DFT results

Calculations on a V_Ti× center (14-fold site) in Ti-Fe-Al compound Ti₄Fe₅Al [P4/mmm] (cell size N_atoms = 40) with r2SCAN meta-GGA (remark: doubtful: a label or description may not fit the structure that was computed) yield a mean radial displacement of the defect's first coordination shell (positive outward) of -0.027 Å.

Calculations on a neutral Sc vacancy in Sc2MoO6 [P42/mnm] (36-atom cell) with r2SCAN meta-GGA yield a mean radial displacement of the defect's first coordination shell (positive outward) of 0.133 Å and a maximum host-atom displacement Δr_max of 0.722 Å.

With r2SCAN meta-GGA, we obtain for a V_Ru× center (site 1 of 11) in Ru-Rh compound Ru₁₅Rh [Amm2] (cell size N_atoms = 48) a mean radial displacement of the defect's first coordination shell (positive outward) of -0.014 Å and a maximum host-atom displacement Δr_max of 0.041 Å.

Calculations on a neutral As vacancy (site 5 of 5) in In4Ga2PAs5 [Pmm2] (24-atom cell) with DFT (PBEsol) yield a mean radial displacement of the defect's first coordination shell (positive outward) of -0.160 Å and a maximum host-atom displacement Δr_max of 1.144 Å.

With r2SCAN meta-GGA, we obtain for a neutral Pd-on-Ni antisite (site 3 of 3) in PdNi3Se6 [R3] (30-atom cell) a mean radial displacement of the defect's first coordination shell (positive outward) of 0.098 Å and a maximum host-atom displacement Δr_max of 0.103 Å.

With r2SCAN meta-GGA, we obtain for a Sb_Ga× center (site 3 of 7) in AlAs₇Ga₇Sb [R3m] (cell size N_atoms = 48) a mean radial displacement of the defect's first coordination shell (positive outward) of 0.274 Å and a maximum host-atom displacement Δr_max of 0.307 Å.

With r2SCAN meta-GGA, we obtain for a V_W× center (next to 6 Ta and 2 Ti) in Ti-Ta-W compound TiTa₅W₆ [C2/m] (cell size N_atoms = 24) a mean radial displacement of the defect's first coordination shell (positive outward) of -0.060 Å and a maximum host-atom displacement Δr_max of 0.076 Å.

Calculations on a neutral Ga vacancy (next to 2 N) in GaAlNP [Cm] (36-atom cell) with r2SCAN meta-GGA (remark: doubtful: a label or description may not fit the structure that was computed) yield a mean radial displacement of the defect's first coordination shell (positive outward) of 0.398 Å.